Computed values

r2SCAN-D4//ωB97X-D3(BJ) predicts that the gas-phase electron-impact dissociative ionization W(CF₃)F₅ + e⁻ → W(CF₃)F₄⁺ (rearranged) + F + 2e⁻ (remark: not checked against measurements) has a thermodynamic threshold (T = 0 K) of 13.39 eV.
ωB97M-V//ωB97X-D3(BJ) gives the gas-phase dissociative electron attachment e⁻ + n-C4F9 → CF3CF2CF2CF + F⁻ (parent molecule: nonafluorobutyl radical) (remark: not checked against measurements) a thermodynamic threshold (T = 0 K) of 1.35 eV.
r2SCAN-D4//ωB97X-D3(BJ) predicts that the gas-phase ion-pair formation e⁻ + triaz → (CH3)2CHNNN⁻ + iPr⁺ + e⁻ (parent molecule: the neutral radical of the 1,3-diisopropyltriazenido ligand) (remark: not checked against measurements) has a thermodynamic threshold (T = 0 K) of 7.88 eV.
B2GP-PLYP-D3(BJ)//ωB97X-D3(BJ) gives the gas-phase dissociative ionization e⁻ + SnCp2 → SnCp⁺ + Cp + 2 e⁻ (remark: not checked against measurements) a thermodynamic threshold (T = 0 K) of 7.98 eV.